Task: estimate the DFT-r2SCAN result for the (100) surface of TiGeO4 (I41md).
Answer: IP 7.99 eV

Task: estimate the r2SCAN+rVV10, for the best-conducting or the mean polarisation result for Mg$_{4}$Cu$_{3}$ZnGe$_{4}$ (P$\bar{4}$3m, cubic).
Answer: first plasmon energy E$_{p}$ (best-conducting or mean polarisation) 1.97 eV

Task: estimate the Boltzmann equation in PET-MAD, on a structure that the potential relaxed and DFT didn't result for Cs$_{3}$NaSrW$_{3}$O$_{12}$ (Ia$\bar{3}$, cubic) (temperature: 300).
Answer: MLIP-predicted mean relative line width of the phonon modes at 300 K from the Peierls-Boltzmann equation 11.80 %

Task: estimate the DFT-r2SCAN result for the (10$\bar{1}$7) MgCdInAsSe$_{2}$ surface (R3m, rhombohedral) (remark: may be polar).
Answer: E$_{surf}$ 0.55 J m⁻²

Task: estimate the r2SCAN+rVV10 result for CaCu$_{2}$SnGeTe$_{4}$ (P1, triclinic) (remark: without LO-TO splitting).
Answer: highest Γ-point phonon frequency 194 cm-1

Q: What does DFT-r2SCAN give for Na$_{4}$Li$_{3}$Se (P4/nmm, tetragonal) (remark: the magnetic order is undecided)?
A: The total magnetic moment per atom is 0.05 μ_B/atom.

Task: estimate the r2SCAN+D4 result for the (302) PtSiS surface (P2$_{1}$3, cubic) (remark: may be polar).
Answer: E$_{surf}$ 1.73 J m⁻²

Q: What does r2SCAN+rVV10 give for RbLi₂ErCl₆ (rubidium lithium erbium chloride) (P312) (remark: 4f moments left out)?
A: The total magnetic moment per atom is 0.00 μ_B/atom.

Q: What does r2SCAN+rVV10 give for CuInHfSe$_{3}$ (Cmcm, orthorhombic)?
A: The E$_{f}$ is -0.93 eV atom⁻¹.

Task: estimate the ensemble Monte Carlo (on r2SCAN's valleys corrected by HSE06) result for MgCdSn$_{2}$P$_{4}$ (I$\bar{4}$, tetragonal) (bands: hse06, direction: fastest, kelvin: 300, field: 100, length: 50).
Answer: average electron velocity over the first 50 nm at 100 kV/cm 3.34 10⁷ cm/s and μ$_{e}$ along the field (Monte Carlo) 2500 cm²/(V s)

Q: What does a calculation of effective masses (r2SCAN on HSE06's structure, without spin-orbit coupling) give for Al(SeO4)F (C2/c)?
A: The magnitude of the exchange splitting of the conduction band edge is 0.00 eV, the energy of the next band above the CBM at the same k-point, relative to the CBM is 0.92 eV, the smallest energy separation to the next band among states near the valence band maximum is 0.18 eV, the hole effective mass in the lightest direction is 2.18 m_e, the hole effective mass in the heaviest direction is 8.04 m_e and the abs(E$_{v}$↑ − E$_{v}$↓) is 0.00 eV.

Q: What does DFT-r2SCAN give for Zn3GaAl4 (R-3m)?
A: The calculated electronic band gap is 0.00 eV.

Task: estimate the DFT-r2SCAN result for Li3B2C6 (Fmm2).
Answer: electrical resistivity of a square nanowire 8 nm wide at 300 K (r2SCAN) 20.8 μΩ cm

Q: What does DFT-r2SCAN give for SrCaSnSiO4I2 (P-1)?
A: The E$_{f}$ is -2.48 eV atom⁻¹.

Q: What does r2SCAN+DMFT at 600 K with a fixed double counting give for Fe$_{8}$Sn (R$\bar{3}$, rhombohedral) (double counting: fixed, bands: r2scan, kelvin: 600)?
A: The sensitivity of the electrical resistivity to a factor-of-ten decrease in the assumed scattering rate is 4 %, the DMFT-calculated S²/ρ in the PM phase at 600 K is 0.0 μW/(cm K²) and the κ$_{el}$ (DMFT, PM phase, T = 600 K) is 12.1 W/m-K.

Q: What does DFT-r2SCAN give for TiTaNb$_{4}$Sn$_{2}$ (P$\bar{4}$m2, tetragonal)?
A: The maximum local moment m$_{max}$ is 0.42 μB, the volume magnetization μ$_{0M}$ is 0.00 T, the unsigned degree of spin polarisation at E$_{F}$ is 0.00 % and the magnetic energy difference ΔE = E$_{other}$ − E$_{FM}$ (lowest-energy other order) is -8 meV per magnetic atom.

Task: estimate the DFT-r2SCAN result for the (110) CuGaSi$_{2}$P$_{4}$ surface (I$\bar{4}$, tetragonal) (remark: may be polar).
Answer: E$_{surf}$ 1.06 J m⁻²

Task: estimate the DFT-r2SCAN result for Y$_{2}$Sc$_{2}$Te$_{3}$Se$_{2}$S$_{2}$ (P$\bar{1}$, triclinic) (temperature: 300).
Answer: isotopically pure average lattice thermal conductivity at 300 K (r2SCAN, BTE) 2.01 W/m-K, four-phonon scattering fraction for heat-carrying modes at 300 K from the Boltzmann transport equation with r2SCAN 11.1 %, κ-weighted median phonon MFP (r2SCAN, BTE, 300 K) 11.3 nm, lattice thermal conductivity along the a axis at 300 K from the Boltzmann transport equation with r2SCAN 2.46 W/m-K and κ$_{L}$ along b at 300 K (r2SCAN, phonon BTE) 2.36 W/m-K

Task: estimate the DFT-r2SCAN result for RbBaTiTaO$_{6}$ (P3m1, trigonal).
Answer: E$_{f}$ -3.11 eV atom⁻¹

Q: What does DFT-PBEsol give for the (100) Li$_{3}$NiIr$_{5}$Zn surface (Cm, monoclinic) (no spin)?
A: The E$_{surf}$ is 1.77 J m⁻².

Q: What does DFT-HSE06 give for PdPtSe$_{2}$ (P4$_{2}$/m, tetragonal)?
A: The calculated minimum direct energy gap is 0.89 eV, the calculated band gap in the presence of spin-orbit coupling is 0.65 eV, the density is 9.66 g/cc and the signed distance to the hull of all other phases (positive above) is 10 meV/atom.

Q: What does DFT-r2SCAN give for the (101) surface of LaMg12 (I4/mmm) (another cut)?
A: The E$_{surf}$ is 0.83 J m⁻².

Task: estimate the HSE06 with spin-orbit coupling result for Bi$_{2}$HfO$_{4}$S (P2$_{1}$/c, monoclinic).
Answer: Rashba contribution to the spin texture at the conduction band edge (HSE06) 0.00 %, valley splitting at the valence band maximum (HSE06) 0.000 meV and difference between the minimum direct gap and the fundamental gap (HSE06+SOC) 0.57 eV

Task: estimate the r2SCAN+rVV10 result for Cu$_{2}$CdP$_{8}$ (P$\bar{1}$, triclinic).
Answer: total magnetic moment per atom 0.00 μ_B/atom

Q: What does DFT-PBEsol give for the (01$\bar{1}$5) Ir$_{2}$Cu$_{3}$ surface (R$\bar{3}$m, rhombohedral)?
A: The E$_{surf}$ is 2.06 J m⁻².

Task: estimate the r2SCAN+rVV10 result for Sb2O3F3 (R32).
Answer: majority-minus-minority spin polarisation of the current 0.00 %, root mean square Fermi velocity 6.90 10⁵ m/s, lowest intraband plasma frequency over all polarization directions 3.22 eV, electron mean free path–resistivity product λρ_0 29.2 10⁻¹⁶ Ω m², ρ × λ (best axis) 24.2 10⁻¹⁶ Ω m² and resistivity–mean free path product along the least favorable axis 32.6 10⁻¹⁶ Ω m²

Q: What does DFT-r2SCAN give for KAsP2O7 (C2)?
A: The density is 2.98 g/cc, the signed distance to the hull of all other phases (positive above) is 39 meV/atom and the E$_{coh}$ is 4.86 eV atom⁻¹.

Q: What does r2SCAN+DMFT at 600 K, paramagnetic give for NiGe$_{2}$SiO$_{7}$ (P1, triclinic) (double counting: following, kelvin: 600)?
A: The maximum persistent local magnetic moment along one axis in the paramagnetic state (DMFT) is 1.89 μB and the largest DMFT instantaneous on-site magnetic moment (z component) is 1.92 μB.

Task: estimate the r2SCAN+D4 result for Zr5N4 (P-3m1).
Answer: total magnetic moment per atom 0.00 μ_B/atom

Task: estimate the r2SCAN's bands fitted to HSE06's (without spin-orbit coupling) result for α-PbO2-type GeO2 (Pbcn) (temperature: 300, bands: hse06, carriers: electrons, doping: 19).
Answer: input band gap at the HSE06 level 3.98 eV

Q: What does r2SCAN+rVV10 give for K$_{2}$AlOHF$_{5}$ (P2, monoclinic)?
A: The atomic volume is 13.3 Å³/atom.

Task: estimate the AMSET without the carriers' screening of phonons (r2SCAN's bands fitted to HSE06's, with spin-orbit coupling) result for Sc$_{4}$C$_{3}$ (I$\bar{4}$3d, cubic).
Answer: μ$_{n}$ at 600 K from AMSET 34 cm²/(V s), AMSET-calculated power factor (PF) at 600 K, maximised over electron concentration 17.4 μW/(cm K²), thermoelectric power from AMSET for 10¹⁹ electrons/cm³ at 600 K -381 μV/K, maximum figure of merit zT under electron doping at 600 K using an assumed lattice thermal conductivity 0.70, electron drift mobility along the second-best axis at T = 600 K from AMSET 34 cm²/(V s) and intrinsic electron–polar-phonon scattering rate at 600 K 74.8 per ps